monoclinic Na3U2TaN6 in C2/m, No. 12; r2SCAN meta-GGA; calculated band gap: 0.68 eV
tetragonal copper(I) aluminate in I-42d, No. 122; HSE06 hybrid DFT; calculated band gap: 1.55 eV
tetragonal NdCdCr2O8 in I-4m2, No. 119; HSE06 hybrid DFT (remark: 4f levels left out); calculated band gap: 1.71 eV
CaMgCrO4F in C2/c; HSE06 hybrid DFT; calculated band gap: 2.52 eV
rhombohedral Ba2YBiO6 in R-3, No. 148; HSE06 hybrid DFT; calculated band gap: 3.80 eV
orthorhombic CdSiN2 in Pna21, No. 33; GW (G0W0 from r²SCAN); calculated band gap: 3.02 eV
cubic NiIrP in F-43m, No. 216; HSE06 hybrid DFT; calculated band gap: 0.00 eV
tetragonal Ag4Si in P-421c, No. 114; HSE06 hybrid DFT; calculated band gap: 0.00 eV
trigonal MgAlIO6 in P-31c, No. 163; HSE06 hybrid DFT; calculated band gap: 4.72 eV
orthorhombic PdPtSi in Pnma, No. 62; HSE06 hybrid DFT; calculated band gap: 0.00 eV
PdRh2Te6 in C2/m; HSE06 hybrid DFT; calculated band gap: 0.00 eV
Ba2MgHfS5 in Cmc21; r²SCAN+rVV10; calculated band gap: 1.54 eV
orthorhombic CaFeZr2N4 in Cmcm, No. 63; HSE06 hybrid DFT; calculated band gap: 0.00 eV
orthorhombic In3Ga9Sn2 in Immm, No. 71; r2SCAN meta-GGA; calculated band gap: 0.00 eV
TiC2N6H12F6 in C2/m; HSE06 hybrid DFT; calculated band gap: 4.39 eV
rhombohedral Li2Tl2MgF6 in R-3m, No. 166; r2SCAN meta-GGA; calculated band gap: 4.85 eV
Tl3Bi2ScTe6 in C2/m; HSE06 hybrid DFT; calculated band gap: 1.01 eV
orthorhombic Cu2CoSiS4 in Pmn21, No. 31; HSE06 hybrid DFT; calculated band gap: 2.26 eV
monoclinic LiTcBr6 in C2/m, No. 12; r²SCAN+rVV10; calculated band gap: 0.00 eV
monoclinic technetium pentoxide in C2/c, No. 15; r2SCAN meta-GGA; calculated band gap: 0.00 eV
tetragonal ZrTiSe in P4/nmm, No. 129; HSE06 hybrid DFT; calculated band gap: 0.00 eV
orthorhombic BaIr4Ge6 in Fmm2, No. 42; r2SCAN meta-GGA; calculated band gap: 0.00 eV
AgPu2O8 in C2/m; HSE06 hybrid DFT; calculated band gap: 1.49 eV
rhombohedral Bi5Ga3Cl12 in R-3c, No. 167; HSE06 hybrid DFT; calculated band gap: 2.40 eV
KYVBr6 in P-31c; HSE06 hybrid DFT; calculated band gap: 4.04 eV
monoclinic Nb2(PO4)3 in C2/c, No. 15; HSE06 hybrid DFT; calculated band gap: 0.00 eV
triclinic C24H20O10S2 in P-1, No. 2; HSE06 hybrid DFT; calculated band gap: 3.22 eV
YPd2Al3 in P6/mmm; r2SCAN meta-GGA; calculated band gap: 0.00 eV
MgCoIrGa in F-43m; r2SCAN meta-GGA; calculated band gap: 0.00 eV
Hf2(PO4)2(SeO4) in Cc; HSE06 hybrid DFT; calculated band gap: 5.56 eV
monoclinic Sc4SiSeS2 in P2/m, No. 10; r2SCAN meta-GGA; calculated band gap: 0.00 eV
C10H5F4MnO2 in P-1; HSE06 hybrid DFT; calculated band gap: 4.76 eV